Simulation summary

[DFT-r2SCAN] BeHg3S4 (space group P-43m): ΔEf = -0.44 eV atom⁻¹
[optB88-vdW] Sr2CuZnO4 (space group P4/mmm, tetragonal), +2% isotropic strain within the (001) plane: density of states within about 0.2 eV of the Fermi energy = 0.092 states/eV per atom
[DFT-HSE06] InGa5Sb6 (space group P3m1), -3% biaxial strain in the (10-10) plane, other dimensions held: theoretical energy band gap = 0.27 eV
[DFT-PBEsol] cristobalite-type PNO (space group I2_12_12_1, orthorhombic) (remark: without LO-TO splitting): maximum zone-center phonon frequency (no LO-TO splitting) = 1255 1/cm